- α-alumina, F incorporated on the O sublattice adjacent to Mg incorporated on the Al sublattice (F_O–Mg_Al), charge 0, atom: F with 3 Al at 1.88 to 2.17 Å and 1 Mg at 1.98 Å, part of the defect: r²SCAN ΔSCF (remark: such values missed their lab check, which had only other elements) core-level F 1s binding-energy shift (relative to F on O's site at charge +1) -0.47 eV, initial-state part of the F 1s shift (relative to F on O's site at charge +1) -0.63 eV, final-state (screening) part of the F 1s shift (relative to F on O's site at charge +1) 0.16 eV